Simulation summary

Q: What does r²SCAN give for Ca3AlGe3 [Imm2] (spin-orbit: if heavy)?
A: The line resistivity at 8 nm linewidth and 300 K (square cross-section, r2SCAN with any spin-orbit coupling correction) is 64.3 uOhm cm.